Simulation summary

a free-standing HfO2 slab (parent phase: polar orthorhombic Pca21, orientation: (011), cation layers: 8) (polar axis: c, cell: 1x2 (74 Å²), adsorbates: OH⁻ (positive face) and H⁺ (negative face), pairs per cell: 1) was studied in r²SCAN+rVV10 (remark: not checked against measurements), where its mean cation Bader charge in cation layer 1 (counted from the polarization's positive face) equals 2.59 e, its mean cation Bader charge in cation layer 2 (counted from the polarization's positive face) equals 2.65 e, its mean cation Bader charge in cation layer 3 (counted from the polarization's positive face) equals 2.65 e, its mean cation Bader charge in cation layer 4 (counted from the polarization's positive face) equals 2.66 e, its mean cation Bader charge in cation layer 5 (counted from the polarization's positive face) equals 2.66 e and its mean cation Bader charge in cation layer 6 (counted from the polarization's positive face) equals 2.66 e.

a free-standing ZrO2 slab (parent phase: polar orthorhombic Pca21, orientation: (010), cation layers: 6) (polar axis along c, 2 O replaced by NH on each surface per 27 Å² cell) was studied in r²SCAN+rVV10 (remark: not checked against measurements), where its mean cation Bader charge in cation layer 1 (counted from the surface, mean of both faces) equals 2.51 e, its mean cation Bader charge in cation layer 2 (counted from the surface, mean of both faces) equals 2.63 e and its mean cation Bader charge in cation layer 3 (counted from the surface, mean of both faces) equals 2.68 e.

Within r²SCAN+rVV10, a free-standing Hf0.5Zr0.5O2 slab (parent phase: polar orthorhombic Pca21, orientation: (100), cation layers: 6) (P ∥ c, alternating Hf/Zr planes, 1 HCl(ads)/26 Å² on each face) (remark: not checked against measurements) is found to have a mean cation Bader charge in cation layer 1 (counted from the polarization's positive face) of 2.61 e, a mean cation Bader charge in cation layer 2 (counted from the polarization's positive face) of 2.67 e, a mean cation Bader charge in cation layer 3 (counted from the polarization's positive face) of 2.67 e, a mean cation Bader charge in cation layer 4 (counted from the polarization's positive face) of 2.67 e, a mean cation Bader charge in cation layer 5 (counted from the polarization's positive face) of 2.66 e and a mean cation Bader charge in cation layer 6 (counted from the polarization's positive face) of 2.61 e.